## ordered W0.25Mo0.75Se0.5Te1.5 (No. 156), neutral missing Mo atom (site 1 of 3), 36 atoms per supercell
DFT (PBE) results
net spin moment of the cell: 0.000 μB
largest spin moment on one atom: 0.000 μB

## Sc2O3 (No. 164), N incorporated on the O sublattice (4-fold site), 1/18 substitution
DFT (PBEsol) results
net spin moment of the cell: 1 μB
largest spin moment on one atom: 0.430 μB

## AlN, Ge incorporated on the N sublattice, doped at 1 in 24, biaxially strained by +2.4% in the (0001) plane
PBEsol+D3 results
net spin moment of the cell: 1 μB
largest spin moment on one atom: 0.403 μB

## ordered SnS1.5Se0.5 (No. 156), As incorporated on the S sublattice (site 3 of 3), 1/12 substitution
r2SCAN+rVV10 results
remark: doubtful
net spin moment of the cell: 0.111 μB
largest spin moment on one atom: 0.030 μB

## Pb2SnTiO6 (No. 160), Bi incorporated on the Pb sublattice (site 2 of 2), 1/6 substitution
DFT (PBEsol) results
remark: doubtful
net spin moment of the cell: 0.416 μB
largest spin moment on one atom: 0.189 μB

## HfSiC2 (R3m), In substituting for Si, 1 in 7
DFT (PBEsol) results
remark: doubtful
net spin moment of the cell: 0.236 μB
largest spin moment on one atom: 0.007 μB

## ordered W0.5Mo0.5O3 (No. 99), N incorporated on the O sublattice (next to 1 W), 1/24 substitution
DFT (PBE) results
net spin moment of the cell: 1 μB
largest spin moment on one atom: 0.207 μB

## ordered Cd0.5Zn0.5SnO3 (No. 146), Al incorporated on the Sn sublattice (site 1 of 2), 1/8 substitution
AM05 results
net spin moment of the cell: 1 μB
largest spin moment on one atom: 0.100 μB

## ordered In0.5Ga0.5Se0.5Te0.5 (No. 156), Bi incorporated on the Se sublattice (next to 3 In), 1/8 substitution
DFT-LDA results
remark: doubtful
net spin moment of the cell: 0.000 μB
largest spin moment on one atom: 0.000 μB

## NaMnO2 (No. 2), Ti incorporated on the Mn sublattice, 1/8 substitution
r2SCAN meta-GGA results
net spin moment of the cell: 3.022 μB
largest spin moment on one atom: 3.932 μB

## Mg3La3TlGa2 (No. 143), neutral La-on-Mg antisite defect, 27 atoms per supercell
DFT (PBE) results
remark: doubtful: the moment doesn't fit the electron count, so bands are partly filled on this k-mesh
net spin moment of the cell: 0.677 μB
largest spin moment on one atom: 0.055 μB

## cubic BaTiO3, neutral missing Ti atom, 35 atoms per supercell
DFT (PBEsol) results
remark: doubtful
net spin moment of the cell: 4 μB

## Si4C3Ge (P63mc), neutral Si vacancy (site 1 of 2), 32-atom cell
PBE+D3(BJ) results
remark: doubtful: the moment doesn't fit the electron count, so bands are partly filled on this k-mesh
net spin moment of the cell: 0.880 μB
largest spin moment on one atom: 0.474 μB

## ordered Si0.5Ge2.5N4 (No. 6), neutral missing N atom (site 7 of 8), 28 atoms per supercell
DFT (PBE) results
remark: doubtful
net spin moment of the cell: 0.498 μB
largest spin moment on one atom: 0.190 μB

## CaFCl (No. 194), La incorporated on the Ca sublattice, 1/8 substitution
r2SCAN meta-GGA results
net spin moment of the cell: 0.926 μB
largest spin moment on one atom: 0.281 μB

## ordered W0.25Mo0.75S1.5Se0.5 (No. 6), Bi incorporated on the S sublattice (site 1 of 6), doped with 8.33% bismuth
DFT-LDA results
remark: doubtful
net spin moment of the cell: 0.213 μB
largest spin moment on one atom: 0.038 μB

## ordered AlSe0.75S0.25 (No. 156), Ge incorporated on the Al sublattice (site 3 of 4), 1/16 substitution
PBE+D3 results
remark: doubtful
net spin moment of the cell: 0.100 μB
largest spin moment on one atom: 0.015 μB

## ordered Al0.75In0.25N (No. 215), Zn incorporated on the In sublattice, 1/4 substitution
DFT (PBE) results
net spin moment of the cell: 0.999 μB
largest spin moment on one atom: 0.111 μB

## NiAl2O4 (No. 227), Cu incorporated on the Ni sublattice, 1/4 substitution
HSE06 hybrid DFT results
net spin moment of the cell: 7 μB
largest spin moment on one atom: 1.859 μB

## hexagonal La2O3, P incorporated on the O sublattice (4-fold site), 1/18 substitution
DFT (PBE) results
net spin moment of the cell: 1 μB
largest spin moment on one atom: 0.420 μB

## B20 CoSi, Ga incorporated on the Si sublattice, 1/16 substitution
DFT (PBE) results
remark: doubtful
net spin moment of the cell: 0.418 μB
largest spin moment on one atom: 0.036 μB

## Ge3Si3N8 (R3), neutral N vacancy (next to 2 Ge and 1 Si), 28-atom cell
MS2 results
net spin moment of the cell: 1 μB
largest spin moment on one atom: 0.123 μB

## rhombohedral Fe2S3O12, Co incorporated on the Fe sublattice (site 2 of 2), 1/4 substitution
DFT (PBEsol) results
net spin moment of the cell: 19 μB
largest spin moment on one atom: 4.045 μB

## Sr2NiWO6 (I4/m), V substituting for W, 1 in 4
DFT (PBEsol) results
net spin moment of the cell: 7 μB
largest spin moment on one atom: 1.399 μB